Calculated properties

With r2SCAN meta-GGA, we obtain for ordered Cd0.2Zn0.8Se0.8S0.2 (Imm2, No. 44) an rms atomic displacement of cadmium per Cartesian direction at 0 K of 0.045 Å, an rms atomic displacement of zinc per Cartesian direction at 0 K of 0.049 Å, an rms atomic displacement of selenium per Cartesian direction at 0 K of 0.042 Å and an rms atomic displacement of sulfur per Cartesian direction at 0 K of 0.051 Å.

Calculations on Rb2PtH6 (Fm-3m, No. 225) with r2SCAN meta-GGA yield an rms atomic displacement of rubidium per Cartesian direction at 0 K of 0.055 Å, an rms atomic displacement of platinum per Cartesian direction at 0 K of 0.041 Å and an rms atomic displacement of hydrogen per Cartesian direction at 0 K of 0.148 Å.

With r2SCAN meta-GGA, we obtain for Ga2Hf5N3 (R-3m) an rms atomic displacement of gallium per Cartesian direction at 0 K of 0.045 Å, an rms atomic displacement of hafnium per Cartesian direction at 0 K of 0.027 Å and an rms atomic displacement of nitrogen per Cartesian direction at 0 K of 0.050 Å.

With r2SCAN+rVV10, we obtain for BaY2Te4 (Pnma) an rms atomic displacement of barium per Cartesian direction at 0 K of 0.042 Å, an rms atomic displacement of yttrium per Cartesian direction at 0 K of 0.043 Å and an rms atomic displacement of tellurium per Cartesian direction at 0 K of 0.040 Å.

Calculations on olivine-type beryllium aluminate with r2SCAN meta-GGA yield an rms atomic displacement of beryllium per Cartesian direction at 0 K of 0.056 Å, an rms atomic displacement of aluminum per Cartesian direction at 0 K of 0.041 Å and an rms atomic displacement of oxygen per Cartesian direction at 0 K of 0.047 Å.

With r2SCAN meta-GGA, we obtain for BeZnSn2As4 (I-42m, No. 121) an rms atomic displacement of beryllium per Cartesian direction at 0 K of 0.070 Å, an rms atomic displacement of zinc per Cartesian direction at 0 K of 0.047 Å, an rms atomic displacement of tin per Cartesian direction at 0 K of 0.038 Å and an rms atomic displacement of arsenic per Cartesian direction at 0 K of 0.041 Å.

Calculations on Ho2O2(CN2) (P-3m1) with r2SCAN meta-GGA yield an rms atomic displacement of holmium per Cartesian direction at 0 K of 0.029 Å, an rms atomic displacement of carbon per Cartesian direction at 0 K of 0.057 Å, an rms atomic displacement of oxygen per Cartesian direction at 0 K of 0.052 Å and an rms atomic displacement of nitrogen per Cartesian direction at 0 K of 0.063 Å.

Calculations on BaZnSn (P63/mmc, No. 194) with r2SCAN meta-GGA yield an rms atomic displacement of barium per Cartesian direction at 0 K of 0.042 Å, an rms atomic displacement of zinc per Cartesian direction at 0 K of 0.050 Å and an rms atomic displacement of tin per Cartesian direction at 0 K of 0.041 Å.

Calculations on cubic spinel zinc germanate with r2SCAN meta-GGA yield an rms atomic displacement of zinc per Cartesian direction at 0 K of 0.041 Å, an rms atomic displacement of germanium per Cartesian direction at 0 K of 0.033 Å and an rms atomic displacement of oxygen per Cartesian direction at 0 K of 0.053 Å.

Calculations on Mg2B24C (P-4n2, No. 118) with r2SCAN meta-GGA yield an rms atomic displacement of magnesium per Cartesian direction at 0 K of 0.054 Å, an rms atomic displacement of boron per Cartesian direction at 0 K of 0.050 Å and an rms atomic displacement of carbon per Cartesian direction at 0 K of 0.047 Å.

With r2SCAN meta-GGA, we obtain for NaCuO (I4/mmm, No. 139) an rms atomic displacement of sodium per Cartesian direction at 0 K of 0.064 Å, an rms atomic displacement of copper per Cartesian direction at 0 K of 0.048 Å and an rms atomic displacement of oxygen per Cartesian direction at 0 K of 0.059 Å.

Calculations on SrMg3(CO3)4 (R32, No. 155) with r2SCAN meta-GGA yield an rms atomic displacement of strontium per Cartesian direction at 0 K of 0.042 Å, an rms atomic displacement of magnesium per Cartesian direction at 0 K of 0.051 Å, an rms atomic displacement of carbon per Cartesian direction at 0 K of 0.050 Å and an rms atomic displacement of oxygen per Cartesian direction at 0 K of 0.060 Å.

With r2SCAN meta-GGA, we obtain for SrGaGe (P63/mmc) an rms atomic displacement of strontium per Cartesian direction at 0 K of 0.044 Å, an rms atomic displacement of gallium per Cartesian direction at 0 K of 0.048 Å and an rms atomic displacement of germanium per Cartesian direction at 0 K of 0.044 Å.

With r2SCAN meta-GGA, we obtain for double perovskite Sr2CaTeO6 an rms atomic displacement of strontium per Cartesian direction at 0 K of 0.041 Å, an rms atomic displacement of calcium per Cartesian direction at 0 K of 0.043 Å, an rms atomic displacement of tellurium per Cartesian direction at 0 K of 0.028 Å and an rms atomic displacement of oxygen per Cartesian direction at 0 K of 0.059 Å.

With r2SCAN meta-GGA, we obtain for Ag2Sc2HfS6 (P-31m, No. 162) an rms atomic displacement of silver per Cartesian direction at 0 K of 0.059 Å, an rms atomic displacement of scandium per Cartesian direction at 0 K of 0.047 Å, an rms atomic displacement of hafnium per Cartesian direction at 0 K of 0.034 Å and an rms atomic displacement of sulfur per Cartesian direction at 0 K of 0.050 Å.

Calculations on InGeWO6 (P42nm, No. 102) with r2SCAN+U yield an rms atomic displacement of indium per Cartesian direction at 0 K of 0.031 Å, an rms atomic displacement of germanium per Cartesian direction at 0 K of 0.033 Å, an rms atomic displacement of tungsten per Cartesian direction at 0 K of 0.025 Å and an rms atomic displacement of oxygen per Cartesian direction at 0 K of 0.052 Å.

Calculations on Ca2NAt (R-3m, No. 166) with r2SCAN meta-GGA yield an rms atomic displacement of calcium per Cartesian direction at 0 K of 0.051 Å, an rms atomic displacement of nitrogen per Cartesian direction at 0 K of 0.065 Å and an rms atomic displacement of astatine per Cartesian direction at 0 K of 0.036 Å.

Calculations on AgBiZrS4 (Imma, No. 74) with r2SCAN meta-GGA yield an rms atomic displacement of silver per Cartesian direction at 0 K of 0.050 Å, an rms atomic displacement of bismuth per Cartesian direction at 0 K of 0.037 Å, an rms atomic displacement of zirconium per Cartesian direction at 0 K of 0.042 Å and an rms atomic displacement of sulfur per Cartesian direction at 0 K of 0.053 Å.

Calculations on GeNb2O6 (R3m, No. 160) with r2SCAN meta-GGA yield an rms atomic displacement of germanium per Cartesian direction at 0 K of 0.046 Å, an rms atomic displacement of niobium per Cartesian direction at 0 K of 0.035 Å and an rms atomic displacement of oxygen per Cartesian direction at 0 K of 0.060 Å.

With r2SCAN meta-GGA, we obtain for Sc3CoC4 (Immm, No. 71) an rms atomic displacement of scandium per Cartesian direction at 0 K of 0.039 Å, an rms atomic displacement of cobalt per Cartesian direction at 0 K of 0.037 Å and an rms atomic displacement of carbon per Cartesian direction at 0 K of 0.053 Å.

With r2SCAN+rVV10, we obtain for KAs4O6Br (P6/mmm, No. 191) an rms atomic displacement of potassium per Cartesian direction at 0 K of 0.072 Å, an rms atomic displacement of arsenic per Cartesian direction at 0 K of 0.042 Å, an rms atomic displacement of oxygen per Cartesian direction at 0 K of 0.064 Å and an rms atomic displacement of bromine per Cartesian direction at 0 K of 0.059 Å.

With r2SCAN meta-GGA, we obtain for NaLa(CO3)2 (Pmc21, No. 26) an rms atomic displacement of sodium per Cartesian direction at 0 K of 0.067 Å, an rms atomic displacement of lanthanum per Cartesian direction at 0 K of 0.033 Å, an rms atomic displacement of carbon per Cartesian direction at 0 K of 0.052 Å and an rms atomic displacement of oxygen per Cartesian direction at 0 K of 0.064 Å.

Calculations on Zr3GeO (Cmcm, No. 63) with r2SCAN meta-GGA yield an rms atomic displacement of zirconium per Cartesian direction at 0 K of 0.034 Å, an rms atomic displacement of germanium per Cartesian direction at 0 K of 0.037 Å and an rms atomic displacement of oxygen per Cartesian direction at 0 K of 0.056 Å.

With r2SCAN meta-GGA, we obtain for Sc2GeS4 (Pnma, No. 62) an rms atomic displacement of scandium per Cartesian direction at 0 K of 0.048 Å, an rms atomic displacement of germanium per Cartesian direction at 0 K of 0.056 Å and an rms atomic displacement of sulfur per Cartesian direction at 0 K of 0.053 Å.

With r2SCAN+U, we obtain for manganese(III) sulfate (R-3, No. 148) an rms atomic displacement of manganese per Cartesian direction at 0 K of 0.041 Å, an rms atomic displacement of sulfur per Cartesian direction at 0 K of 0.042 Å and an rms atomic displacement of oxygen per Cartesian direction at 0 K of 0.062 Å.

Calculations on GeV4S8 (F-43m) with r2SCAN meta-GGA yield an rms atomic displacement of germanium per Cartesian direction at 0 K of 0.038 Å, an rms atomic displacement of vanadium per Cartesian direction at 0 K of 0.043 Å and an rms atomic displacement of sulfur per Cartesian direction at 0 K of 0.048 Å.

Calculations on Pr3UO6Cl3 (P63/m, No. 176) with r2SCAN meta-GGA yield an rms atomic displacement of praseodymium per Cartesian direction at 0 K of 0.034 Å, an rms atomic displacement of uranium per Cartesian direction at 0 K of 0.027 Å, an rms atomic displacement of oxygen per Cartesian direction at 0 K of 0.057 Å and an rms atomic displacement of chlorine per Cartesian direction at 0 K of 0.057 Å.

With r2SCAN+U, we obtain for Mg6FeO8 (Fm-3m, No. 225) an rms atomic displacement of magnesium per Cartesian direction at 0 K of 0.048 Å, an rms atomic displacement of iron per Cartesian direction at 0 K of 0.033 Å and an rms atomic displacement of oxygen per Cartesian direction at 0 K of 0.050 Å.

Calculations on SrScIrO6 (P312, No. 149) with r2SCAN meta-GGA yield an rms atomic displacement of strontium per Cartesian direction at 0 K of 0.043 Å, an rms atomic displacement of scandium per Cartesian direction at 0 K of 0.047 Å, an rms atomic displacement of iridium per Cartesian direction at 0 K of 0.030 Å and an rms atomic displacement of oxygen per Cartesian direction at 0 K of 0.060 Å.

With r2SCAN meta-GGA, we obtain for K2ZnP2O7 (P42/mnm) an rms atomic displacement of potassium per Cartesian direction at 0 K of 0.060 Å, an rms atomic displacement of zinc per Cartesian direction at 0 K of 0.044 Å, an rms atomic displacement of phosphorus per Cartesian direction at 0 K of 0.043 Å and an rms atomic displacement of oxygen per Cartesian direction at 0 K of 0.062 Å.

With r2SCAN+rVV10, we obtain for Ba5P2O2 (Ima2) an rms atomic displacement of barium per Cartesian direction at 0 K of 0.044 Å, an rms atomic displacement of phosphorus per Cartesian direction at 0 K of 0.061 Å and an rms atomic displacement of oxygen per Cartesian direction at 0 K of 0.071 Å.

With r2SCAN+rVV10, we obtain for Tl6SBr4 (P4/mnc, No. 128) an rms atomic displacement of thallium per Cartesian direction at 0 K of 0.047 Å, an rms atomic displacement of sulfur per Cartesian direction at 0 K of 0.058 Å and an rms atomic displacement of bromine per Cartesian direction at 0 K of 0.057 Å.